DFT results

Q: What does MACE-MPA-0 (machine-learned potential) give for BaCaPdO₄ (P2/m)?
A: The formation energy is -1.9 eV/atom.

Q: What does PET-OMat-S+D3(BJ) (machine-learned potential) give for Cd₂Sn₂NAs₃ (C2)?
A: The formation energy is 0.0 eV/atom.

Task: estimate the PET-MAD-S 1.6 (machine-learned potential) result for SiS₂ (Ibam).
Answer: lowest optical phonon at the zone centre (negative if imaginary) -67.36 cm⁻¹

Q: What does DFT (r2SCAN) give for NbPt₂ (Fd-3m)?
A: The formation energy is -0.3 eV/atom.